Relaxed structures from a DFT study of a Si dangling bond (backed by three Si) near the interface of Al2O3 on Si(001)

They can include metastable forms and reference structures, such as a clean host or a free molecule. Learned potentials proposed many of the starting structures, and made any amorphous part.

A reaction's end (Al54H6O93Si104), relaxed in r2SCAN:
257
Lattice="10.8885 0 0 0 10.8885 0 0.0498 0.3116 31.9149" pbc="T T T"
O 1.443 4.234 0.046
O 4.038 7.082 0.11
Si 0.233 5.292 0.528
Si 5.109 5.91 0.534
Si 6.009 10.418 0.479
Si 8.38 2.584 0.552
Si 7.733 8.739 0.646
Si 10.714 0.454 0.692
Si 2.56 3.183 0.701
Si 3.044 8.246 0.709
Si 6.872 1.329 1.83
Si 1.382 6.959 1.805
Si 9.561 4.172 1.883
Si 6.798 6.964 1.855
Si 9.496 9.696 1.87
Si 1.439 1.552 1.978
Si 4.106 4.334 1.983
Si 4.312 9.677 1.99
Si 5.519 2.831 3.147
Si 2.849 0.15 3.239
Si 8.203 5.589 3.175
Si 0.034 8.314 3.169
Si 8.207 0.13 3.342
Si 10.892 2.858 3.328
Si 2.708 5.657 3.309
Si 5.535 8.268 3.375
Si 6.854 4.21 4.547
Si 4.161 1.535 4.601
Si 1.383 4.248 4.646
Si 9.559 6.96 4.565
Si 1.418 9.67 4.551
Si 9.562 1.497 4.682
Si 4.101 6.957 4.675
Si 6.88 9.64 4.706
Si 5.49 5.558 5.949
Si 0.071 0.123 5.963
Si 5.492 0.156 5.992
Si 2.772 2.873 5.966
Si 8.192 2.885 5.982
Si 0.021 5.614 5.976
Si 2.745 8.334 5.984
Si 8.245 8.283 6.015
Si 1.413 1.497 7.331
Si 4.132 4.225 7.327
Si 9.559 4.243 7.341
Si 6.846 6.919 7.336
Si 1.397 6.964 7.346
Si 4.112 9.681 7.345
Si 9.608 9.666 7.343
Si 6.85 1.517 7.359
Si 2.755 0.139 8.711
Si 8.237 0.142 8.693
Si 0.034 2.859 8.686
Si 5.477 2.881 8.701
Si 2.777 5.589 8.683
Si 8.207 5.586 8.715
Si 0.055 8.323 8.716
Si 5.483 8.302 8.687
Si 4.12 1.508 10.039
Si 1.402 4.228 10.032
Si 6.866 9.663 10.039
Si 9.572 1.503 10.089
Si 6.848 4.224 10.071
Si 4.135 6.937 10.069
Si 9.565 6.978 10.054
Si 1.395 9.673 10.097
Si 5.521 0.173 11.367
Si 2.743 2.845 11.388
Si 8.177 2.852 11.444
Si 0.043 5.609 11.373
Si 5.534 5.607 11.444
Si 2.761 8.289 11.424
Si 8.209 8.316 11.441
Si 0.029 0.135 11.478
Si 4.16 4.172 12.697
Si 9.539 4.286 12.713
Si 4.182 9.682 12.677
Si 1.402 1.516 12.812
Si 6.83 1.477 12.841
Si 1.379 6.928 12.786
Si 6.901 6.961 12.858
Si 9.518 9.677 12.856
Si 2.819 5.514 14.013
Si 10.841 2.936 14.063
Si 5.526 8.417 14.107
Si 2.852 10.985 14.065
Si 5.446 2.855 14.17
Si 8.27 5.566 14.234
Si 10.873 8.27 14.173
Si 8.148 0.141 14.284
Si 4.144 6.969 15.265
Si 1.439 4.187 15.37
Si 1.431 9.671 15.374
Si 9.494 1.654 15.529
Si 6.821 4.189 15.541
Si 4.096 1.466 15.564
Si 9.592 6.937 15.693
Si 6.761 9.675 15.726
Si 0.456 0.602 16.422
Si 2.157 2.28 16.577
Si 5.679 5.897 16.65
Si 2.667 8.135 16.622
Si 0.514 5.801 16.764
Si 7.948 2.724 17.048
Si 7.965 8.092 17.038
Si 5.585 0.425 17.101
O 1.569 7.013 17.172
O 6.845 6.893 17.301
O 6.958 1.379 17.516
H 4.88 5.354 17.765
O 3.595 8.72 17.795
H 0.143 0.313 17.851
O 2.2 2.352 18.24
O 0.426 5.032 18.209
O 8.511 8.747 18.405
O 8.28 3.349 18.477
O 5.185 0.37 18.739
Al 1.069 3.626 19.249
Al 1.613 0.85 19.287
O 1.507 10.025 19.277
Al 7.019 0.885 19.414
Al 3.739 8.269 19.454
O 8.781 0.611 19.603
O 2.512 4.673 19.581
O 5.442 7.625 19.589
O 0.343 2.052 19.68
Al 1.171 6.049 19.748
O 5.435 4.698 19.823
O 7.93 5.62 19.858
Al 8.648 9.637 19.938
Al 6.267 6.164 20.02
O 2.258 7.473 20.003
Al 7.626 3.783 20.146
O 10.699 7.206 20.091
O 6.581 2.295 20.32
O 6.907 10.165 20.326
Al 4.435 0.201 20.426
Al 0.865 8.78 20.354
O 2.891 1.045 20.514
Al 9.831 1.605 20.627
Al 3.915 4.428 20.566
O 0.296 4.678 20.581
Al 9.129 6.637 20.703
O 4.287 9.393 20.712
O 10.178 9.63 20.802
Al 6.031 8.704 20.98
O 8.088 8.112 21.09
O 9.072 3.138 21.16
O 4.139 3.036 21.62
O 6.11 6.63 21.775
O 5.228 0.731 21.931
O 10.618 0.934 22.041
O 3.415 5.497 21.995
Al 2.82 1.908 22.06
Al 5.853 2.502 22.066
O 6.933 4.061 22.052
Al 10.443 4.439 22.145
O 1.386 9.211 22.11
O 9.091 5.694 22.232
O 1.532 3.116 22.378
Al 10.65 10.037 22.514
Al 4.659 6.469 22.745
O 6.227 9.138 22.747
O 7.371 1.672 22.909
Al 8.215 8.448 22.893
Al 6.676 10.932 22.91
Al 8.331 3.121 22.97
Al 2.182 4.648 22.971
O 0.727 5.607 23.058
Al 7.23 5.578 23.096
O 10.004 8.304 23.18
O 8.365 10.223 23.244
O 2.184 0.893 23.333
O 3.989 7.964 23.263
O 10.076 3.173 23.444
Al 2.435 8.77 23.41
Al 0.435 1.812 23.507
Al 10.912 6.993 23.95
O 5.292 2.734 23.96
O 5.495 5.572 23.979
O 7.662 7.148 23.957
O 10.764 10.819 24.242
O 7.958 4.349 24.308
Al 4.989 9.18 24.279
O 2.999 4.135 24.425
O 5.745 10.83 24.506
O 1.472 7.843 24.577
Al 4.76 4.21 24.706
O 3.212 9.761 24.722
Al 9.145 10.493 24.832
Al 2.153 0.446 25.086
Al 5.08 1.427 25.085
O 1.045 2.061 25.292
O 10.256 6.162 25.361
Al 8.876 5.062 25.593
Al 7.402 7.678 25.645
O 5.714 8.287 25.647
O 3.453 1.578 25.699
O 8.546 9.057 25.689
Al 2.319 3.166 25.849
O 8.572 0.628 26.173
Al 2.009 8.444 26.199
O 7.723 6.096 26.443
O 1.445 10.225 26.434
O 4.5 4.352 26.483
O 1.852 4.918 26.549
O 5.882 2.039 26.55
O 9.875 4.224 26.814
O 3.476 7.438 26.756
Al 0.285 5.752 26.917
Al 3.395 5.706 27.06
Al 7.359 1.382 27.156
O 0.807 7.529 27.188
Al 8.223 9.757 27.35
Al 5.188 8.108 27.417
O 2.739 2.899 27.727
Al 4.732 2.871 27.673
O 7.257 8.288 27.678
Al 0.414 10.864 27.738
O 9.935 9.728 27.938
Al 9.68 2.975 27.994
O 7.969 2.64 28.18
Al 7.619 6.588 28.17
O 7.022 10.886 28.165
O 10.634 1.525 28.333
O 5.662 6.543 28.266
O 4.671 9.417 28.381
O 9.442 6.886 28.526
Al 10.639 8.141 28.48
O 0.522 5.233 28.683
O 4.431 1.355 28.764
O 3.325 5.282 28.844
Al 2.702 1.547 28.94
Al 1.913 4.199 28.866
O 1.804 10.941 28.929
O 5.608 3.776 28.956
Al 5.445 10.752 29.102
O 7.965 5.223 29.294
Al 5.009 5.399 29.418
Al 7.291 3.634 29.53
Al 9.819 5.409 29.617
O 9.911 3.516 29.68
O 1.655 2.701 29.889
O 0.531 8.613 29.895
Al 10.861 2.084 30.187
H 8.365 0.383 30.258
H 8.95 10.814 30.301
Al 1.411 9.95 30.376
O 5.724 10.914 30.821
O 0.431 0.451 31.048
O 5.535 5.547 31.037
O 7.554 3.146 31.149
O 10.296 6.013 31.168
H 8.194 8.627 31.19
H 3.421 2.864 31.538
O 2.639 9.599 31.483
O 9.829 2.022 31.907

A reaction's end (Al54H6O93Si104), relaxed in r2SCAN:
257
Lattice="10.8885 0 0 0 10.8885 0 0.0498 0.3116 31.9149" pbc="T T T"
O 1.473 4.227 0.05
O 3.993 7.102 0.112
Si 8.363 2.583 0.543
Si 0.267 5.292 0.516
Si 5.062 5.934 0.545
Si 5.984 10.443 0.498
Si 10.683 0.438 0.677
Si 2.571 3.166 0.713
Si 3.018 8.27 0.734
Si 7.702 8.771 0.66
Si 6.854 1.35 1.84
Si 1.37 6.966 1.821
Si 9.557 4.18 1.859
Si 6.755 6.995 1.868
Si 9.475 9.7 1.884
Si 1.412 1.546 1.966
Si 4.092 4.342 1.998
Si 4.295 9.694 2.011
Si 2.823 0.162 3.245
Si 5.509 2.848 3.162
Si 8.185 5.601 3.158
Si 0.014 8.318 3.179
Si 8.192 0.148 3.349
Si 10.881 2.87 3.318
Si 2.696 5.667 3.323
Si 5.516 8.293 3.4
Si 4.142 1.547 4.605
Si 6.849 4.226 4.551
Si 1.368 4.255 4.649
Si 9.537 6.963 4.566
Si 1.401 9.677 4.558
Si 9.553 1.514 4.682
Si 4.088 6.968 4.689
Si 6.868 9.661 4.719
Si 0.057 0.135 5.966
Si 5.476 0.172 6
Si 2.758 2.884 5.972
Si 8.182 2.898 5.986
Si 5.481 5.569 5.955
Si 10.893 5.621 5.977
Si 2.729 8.344 5.994
Si 8.231 8.293 6.019
Si 1.401 1.506 7.336
Si 4.122 4.235 7.33
Si 9.548 4.252 7.347
Si 6.835 6.93 7.343
Si 1.381 6.971 7.35
Si 9.596 9.676 7.346
Si 6.838 1.531 7.362
Si 4.099 9.691 7.35
Si 2.743 0.148 8.716
Si 8.224 0.152 8.695
Si 0.023 2.867 8.691
Si 5.466 2.892 8.706
Si 2.765 5.598 8.686
Si 8.197 5.596 8.72
Si 0.042 8.332 8.719
Si 5.471 8.312 8.691
Si 4.111 1.516 10.042
Si 1.393 4.235 10.035
Si 6.856 9.672 10.043
Si 9.562 1.51 10.092
Si 6.839 4.233 10.076
Si 4.125 6.944 10.072
Si 9.556 6.987 10.058
Si 1.386 9.68 10.1
Si 5.512 0.181 11.37
Si 2.734 2.852 11.391
Si 8.168 2.859 11.446
Si 0.034 5.617 11.375
Si 5.525 5.615 11.447
Si 2.751 8.296 11.427
Si 8.2 8.324 11.444
Si 0.019 0.142 11.481
Si 4.152 4.178 12.699
Si 9.531 4.292 12.715
Si 4.174 9.688 12.678
Si 1.395 1.521 12.814
Si 6.822 1.482 12.844
Si 1.371 6.934 12.789
Si 6.894 6.967 12.861
Si 9.511 9.682 12.859
Si 2.813 5.519 14.013
Si 10.834 2.942 14.064
Si 5.518 8.423 14.108
Si 2.844 10.99 14.066
Si 5.439 2.861 14.171
Si 8.262 5.571 14.236
Si 10.867 8.275 14.175
Si 8.141 0.146 14.285
Si 4.138 6.973 15.265
Si 1.435 4.19 15.371
Si 1.425 9.675 15.377
Si 9.49 1.658 15.529
Si 6.815 4.193 15.543
Si 4.092 1.468 15.564
Si 9.588 6.939 15.694
Si 6.757 9.678 15.726
Si 0.451 0.606 16.425
Si 2.154 2.282 16.576
Si 2.663 8.139 16.623
Si 5.673 5.901 16.65
Si 0.512 5.803 16.765
Si 7.945 2.727 17.047
Si 7.962 8.093 17.036
Si 5.583 0.426 17.101
O 1.565 7.017 17.173
O 6.84 6.896 17.301
O 6.957 1.38 17.515
H 4.871 5.362 17.766
O 3.596 8.721 17.794
H 0.14 0.319 17.853
O 2.202 2.352 18.24
O 0.429 5.032 18.208
O 8.511 8.748 18.403
O 8.28 3.349 18.476
O 5.186 0.369 18.739
Al 1.072 3.624 19.249
Al 1.616 0.85 19.286
O 1.51 10.025 19.274
Al 7.022 0.884 19.411
Al 3.742 8.269 19.453
O 8.784 0.61 19.602
O 2.517 4.671 19.579
O 5.444 7.623 19.587
O 0.346 2.051 19.681
Al 1.175 6.048 19.746
O 5.441 4.695 19.819
O 7.934 5.619 19.855
Al 8.651 9.636 19.936
Al 6.272 6.163 20.016
O 2.261 7.473 20.001
Al 7.627 3.781 20.145
O 10.703 7.206 20.088
O 6.583 2.292 20.318
O 6.91 10.164 20.324
Al 4.439 0.199 20.426
Al 0.869 8.78 20.351
O 2.895 1.044 20.512
Al 9.834 1.603 20.627
Al 3.921 4.425 20.562
O 0.3 4.678 20.578
Al 9.133 6.635 20.7
O 4.289 9.391 20.711
O 10.182 9.63 20.799
Al 6.034 8.703 20.978
O 8.093 8.111 21.087
O 9.076 3.136 21.158
O 4.145 3.035 21.622
O 6.115 6.628 21.771
O 5.231 0.728 21.932
O 10.621 0.931 22.042
O 6.937 4.058 22.048
O 3.421 5.497 21.989
Al 2.826 1.906 22.06
Al 5.859 2.497 22.065
Al 10.449 4.437 22.142
O 1.392 9.211 22.106
O 9.097 5.692 22.229
O 1.535 3.112 22.372
Al 10.656 10.035 22.512
Al 4.664 6.466 22.742
O 6.231 9.136 22.743
O 7.379 1.667 22.902
Al 8.221 8.445 22.889
Al 6.681 10.929 22.91
Al 8.337 3.117 22.966
Al 2.19 4.643 22.964
O 0.736 5.604 23.052
Al 7.235 5.576 23.091
O 10.011 8.303 23.172
O 2.19 0.89 23.332
O 3.995 7.961 23.261
O 8.368 10.217 23.251
O 10.081 3.171 23.442
Al 2.442 8.77 23.405
Al 0.441 1.81 23.506
Al 10.919 6.99 23.94
O 5.309 2.726 23.963
O 5.5 5.569 23.975
O 7.667 7.146 23.953
O 10.771 10.814 24.243
O 7.96 4.346 24.302
Al 4.996 9.175 24.277
O 3.013 4.118 24.409
O 5.751 10.825 24.505
O 1.479 7.841 24.569
Al 4.77 4.203 24.7
O 3.217 9.757 24.722
Al 9.155 10.479 24.836
Al 2.16 0.443 25.087
Al 5.09 1.421 25.089
O 1.053 2.058 25.29
O 10.262 6.155 25.345
Al 8.882 5.058 25.584
Al 7.413 7.676 25.642
O 5.724 8.285 25.645
O 3.461 1.575 25.701
O 8.572 9.04 25.697
Al 2.33 3.163 25.842
O 8.573 0.602 26.184
Al 2.018 8.439 26.192
O 7.733 6.094 26.437
O 1.453 10.22 26.436
O 4.508 4.343 26.478
O 1.868 4.919 26.513
O 5.892 2.019 26.56
O 9.884 4.215 26.795
O 3.486 7.437 26.756
Al 0.303 5.737 26.888
Al 3.401 5.702 27.051
Al 7.369 1.364 27.171
O 0.813 7.515 27.171
Al 5.202 8.109 27.418
Al 8.243 9.749 27.36
O 2.74 2.898 27.731
Al 4.739 2.866 27.671
O 7.263 8.285 27.674
Al 0.425 10.858 27.742
Al 9.692 2.976 27.985
O 9.952 9.721 27.955
O 7.982 2.636 28.171
Al 7.63 6.584 28.162
O 7.063 10.884 28.214
O 10.635 1.519 28.33
O 5.673 6.541 28.268
O 4.694 9.423 28.38
O 9.448 6.89 28.535
Al 10.661 8.129 28.475
O 0.532 5.21 28.648
O 4.442 1.355 28.765
O 3.326 5.279 28.835
Al 2.714 1.543 28.944
Al 1.922 4.188 28.879
O 1.812 10.942 28.934
O 5.612 3.777 28.954
Al 5.463 10.753 29.118
O 7.983 5.203 29.258
Al 5.007 5.4 29.416
Al 7.298 3.624 29.513
Al 9.84 5.404 29.597
O 9.922 3.512 29.678
O 1.661 2.69 29.899
O 0.591 8.581 29.872
Al 10.861 2.072 30.177
Al 1.408 9.947 30.376
O 5.697 10.923 30.84
O 0.387 0.429 31.027
O 5.488 5.564 31.047
O 7.537 3.163 31.143
O 10.398 6.023 31.118
H 8.166 8.691 31.192
O 2.608 9.642 31.526
H 3.443 2.845 31.558
H 7.66 5.798 31.633
H 8.305 6.099 31.845
O 9.78 1.987 31.881

A reaction's end (Al54H6O93Si104), relaxed in HSE06:
257
Lattice="10.8885 0 0 0 10.8885 0 0.0498 0.3116 31.9149" pbc="T T T"
O 9.775 1.72 -0.001
O 1.419 4.221 0.098
O 4.021 7.081 0.137
Si 0.217 5.288 0.55
Si 5.099 5.916 0.544
Si 6.002 10.415 0.498
Si 8.377 2.586 0.559
Si 10.708 0.472 0.698
Si 2.54 3.178 0.736
Si 3.026 8.241 0.731
Si 7.725 8.744 0.682
Si 6.868 1.33 1.839
Si 1.37 6.954 1.827
Si 9.544 4.174 1.902
Si 6.782 6.968 1.876
Si 9.493 9.709 1.887
Si 1.423 1.555 2.012
Si 4.102 4.334 1.993
Si 4.299 9.676 2.003
Si 5.516 2.833 3.157
Si 8.189 5.593 3.191
Si 0.027 8.32 3.183
Si 2.841 0.151 3.256
Si 10.879 2.866 3.35
Si 2.704 5.656 3.323
Si 8.203 0.138 3.354
Si 5.524 8.273 3.391
Si 4.157 1.539 4.611
Si 6.846 4.211 4.561
Si 9.552 6.965 4.575
Si 1.413 9.671 4.565
Si 9.553 1.502 4.699
Si 1.378 4.252 4.659
Si 4.093 6.96 4.689
Si 6.875 9.646 4.714
Si 0.067 0.128 5.972
Si 5.489 0.162 6
Si 2.769 2.878 5.974
Si 8.185 2.892 5.996
Si 0.017 5.621 5.984
Si 5.485 5.562 5.958
Si 2.74 8.338 5.997
Si 8.24 8.289 6.022
Si 1.411 1.501 7.337
Si 4.129 4.229 7.334
Si 9.557 4.249 7.347
Si 6.843 6.924 7.341
Si 9.605 9.671 7.349
Si 6.846 1.521 7.368
Si 1.393 6.969 7.355
Si 4.111 9.687 7.35
Si 2.754 0.144 8.714
Si 8.237 0.149 8.696
Si 0.034 2.865 8.688
Si 5.475 2.887 8.706
Si 2.776 5.595 8.687
Si 8.206 5.593 8.718
Si 0.053 8.33 8.72
Si 5.483 8.308 8.689
Si 4.12 1.513 10.042
Si 1.404 4.232 10.033
Si 6.868 9.668 10.04
Si 9.574 1.509 10.09
Si 6.848 4.231 10.071
Si 4.136 6.943 10.069
Si 9.566 6.984 10.056
Si 1.397 9.68 10.098
Si 5.525 0.179 11.363
Si 2.744 2.851 11.389
Si 8.179 2.86 11.439
Si 0.047 5.616 11.368
Si 5.537 5.615 11.442
Si 2.764 8.296 11.422
Si 8.212 8.323 11.439
Si 0.033 0.144 11.477
Si 4.163 4.18 12.692
Si 9.543 4.293 12.704
Si 4.188 9.689 12.671
Si 1.406 1.522 12.813
Si 6.833 1.486 12.834
Si 1.384 6.934 12.781
Si 9.523 9.684 12.85
Si 6.905 6.967 12.854
Si 2.824 5.522 14.006
Si 10.842 2.944 14.056
Si 5.531 8.423 14.101
Si 2.862 10.995 14.058
Si 5.453 2.867 14.162
Si 8.28 5.574 14.223
Si 10.88 8.277 14.162
Si 8.153 0.15 14.27
Si 4.155 6.97 15.26
Si 1.44 4.195 15.358
Si 1.445 9.672 15.357
Si 9.5 1.659 15.516
Si 6.836 4.198 15.528
Si 4.105 1.478 15.554
Si 9.601 6.945 15.681
Si 6.772 9.687 15.709
Si 0.471 0.608 16.394
Si 2.158 2.288 16.558
Si 5.701 5.906 16.64
Si 2.675 8.135 16.611
Si 0.52 5.807 16.756
Si 7.957 2.729 17.037
Si 7.978 8.107 17.021
Si 5.602 0.437 17.084
O 1.571 7.02 17.143
O 6.856 6.916 17.275
O 6.973 1.384 17.5
H 0.163 0.319 17.824
H 4.924 5.354 17.766
O 3.59 8.711 17.796
O 2.179 2.358 18.22
O 0.441 5.045 18.204
O 8.52 8.76 18.388
O 8.284 3.348 18.466
O 5.203 0.381 18.719
Al 1.066 3.627 19.245
Al 1.611 0.855 19.279
O 1.487 10.034 19.286
Al 7.029 0.891 19.401
Al 3.73 8.266 19.453
O 8.785 0.608 19.602
O 2.502 4.669 19.601
O 5.428 7.609 19.616
O 0.346 2.053 19.682
O 5.412 4.701 19.828
Al 1.161 6.045 19.752
O 7.919 5.611 19.86
Al 8.646 9.634 19.928
Al 6.258 6.151 20.049
O 2.244 7.475 19.997
Al 7.636 3.774 20.14
O 10.691 7.201 20.095
O 6.583 2.297 20.309
O 6.91 10.167 20.307
Al 4.448 0.215 20.402
Al 0.855 8.779 20.354
O 2.903 1.056 20.492
Al 9.834 1.599 20.625
Al 3.905 4.426 20.582
O 0.282 4.673 20.574
Al 9.12 6.631 20.701
O 4.288 9.409 20.683
O 10.167 9.62 20.807
Al 6.025 8.722 20.963
O 8.076 8.106 21.081
O 9.07 3.129 21.154
O 4.139 3.03 21.628
O 6.118 6.604 21.795
O 5.233 0.732 21.913
O 10.616 0.924 22.037
O 3.415 5.49 22.014
Al 2.821 1.897 22.051
Al 5.857 2.498 22.059
O 6.936 4.052 22.052
Al 10.44 4.438 22.141
O 1.375 9.197 22.113
O 9.089 5.69 22.227
O 1.541 3.108 22.383
Al 10.644 10.029 22.515
O 6.218 9.137 22.73
Al 4.663 6.462 22.757
O 7.367 1.669 22.905
Al 8.208 8.441 22.884
Al 6.67 10.93 22.901
Al 8.331 3.117 22.96
Al 2.179 4.639 22.98
O 0.725 5.599 23.054
Al 7.229 5.571 23.096
O 9.996 8.298 23.182
O 8.353 10.214 23.241
O 2.176 0.877 23.316
O 3.987 7.962 23.255
O 10.077 3.164 23.427
Al 2.429 8.759 23.406
Al 0.438 1.804 23.495
Al 10.909 6.986 23.945
O 5.293 2.732 23.963
O 5.494 5.565 23.99
O 7.657 7.145 23.954
O 10.752 10.814 24.238
O 7.97 4.348 24.301
Al 4.982 9.175 24.271
O 2.991 4.146 24.446
O 5.731 10.825 24.488
O 1.471 7.832 24.574
Al 4.758 4.202 24.708
O 3.201 9.747 24.716
Al 9.136 10.479 24.827
Al 2.146 0.435 25.073
Al 5.082 1.422 25.08
O 1.052 2.051 25.279
O 10.273 6.147 25.359
Al 8.883 5.061 25.589
Al 7.398 7.677 25.641
O 5.71 8.289 25.641
O 3.451 1.562 25.671
O 8.547 9.045 25.681
Al 2.337 3.135 25.844
O 8.546 0.599 26.174
Al 2.01 8.439 26.194
O 7.735 6.099 26.438
O 1.45 10.221 26.438
O 4.515 4.346 26.483
O 5.876 2.019 26.556
O 1.859 4.882 26.615
O 9.875 4.221 26.812
O 3.477 7.431 26.752
Al 0.283 5.749 26.924
Al 3.421 5.701 27.062
Al 7.354 1.37 27.169
O 0.808 7.524 27.184
Al 8.224 9.759 27.335
Al 5.198 8.11 27.416
O 2.776 2.872 27.707
Al 4.746 2.869 27.685
O 7.256 8.286 27.662
Al 0.422 10.861 27.746
O 9.937 9.73 27.917
Al 9.679 2.976 27.996
O 7.97 2.636 28.177
Al 7.626 6.588 28.162
O 7.031 10.88 28.184
O 10.636 1.526 28.329
O 5.668 6.541 28.261
O 4.688 9.412 28.387
O 9.441 6.896 28.534
Al 10.637 8.148 28.468
O 0.513 5.24 28.685
O 4.445 1.355 28.787
Al 1.915 4.206 28.779
O 3.34 5.272 28.834
Al 2.717 1.554 28.946
O 1.81 10.956 28.938
O 5.624 3.778 28.962
Al 5.454 10.744 29.12
O 7.973 5.226 29.287
Al 5.018 5.4 29.42
Al 7.309 3.636 29.534
Al 9.823 5.416 29.622
O 9.906 3.515 29.679
O 1.661 2.73 29.849
O 0.523 8.651 29.871
Al 10.88 2.099 30.178
H 8.382 0.307 30.277
H 8.972 10.747 30.337
Al 1.409 9.967 30.384
O 5.724 10.897 30.84
O 5.523 5.568 31.041
O 0.447 0.481 31.059
O 7.557 3.162 31.158
O 10.296 6.004 31.179
H 8.191 8.623 31.233
O 2.609 9.587 31.508
H 3.372 2.844 31.563
